{"compound": "WC-type RuB", "system": "lead-for-ruthenium substitution (PbRu), 1/18 substitution", "method": "r2SCAN+SOC", "substitution energy [eV]": 6.30}